Formula  Method  Ionization potential [eV]  Electron affinity energy [eV]
diamond (111) with mixed Cl/F/H termination (1/3 ML each) under +2.5% strain  Ours   (r2SCAN)  6.27  2.05